First-principles data

Ni2InGa2 (space group P-3m1) / r2SCAN+rVV10 / formation energy from the elements -0.30 eV per atom
GdNi3PdIn (space group R3m) / SevenNet-0 (machine-learned potential) / formation energy from the elements -0.45 eV per atom
CaIr2Al9 (space group #191) / MACE-MPA-0 (machine-learned potential) / formation energy from the elements -0.47 eV per atom
Cu4Hg2SnPbSe8 (space group #44) / DFT (r2SCAN) / formation energy from the elements -0.27 eV per atom